Simulation summary

formula	symmetry	case	functional	remark	formation energy E_f [eV]
ordered Sn0.5Si0.5C	P3m1	neutral vacancy on the C sublattice (site 4 of 6), 36-atom supercell, referenced to the pure elements	PBE+D3(BJ)	doubtful: it includes the strain energy of another functional's geometry	-0.1
Ti3Co3Ge2Si	P3	neutral vacancy on the Ge sublattice (next to 6 Co and 3 Ti), 27-atom supercell, referenced to the pure elements	PET-OMat-S (machine-learned potential)	-	2.5